We ran hybrid DFT (HSE06) on W substituting for Hf in monoclinic hafnium oxide (charge +1, spin 1/2, about C1 symmetry, nucleus: O with 1 W at 1.91 Å and 2 Hf at 2.15 to 2.19 Å, 1.91 Å from the atom with the most spin) and found that its spin-up minus spin-down p occupation in the atom's PAW sphere is 0.002 electrons.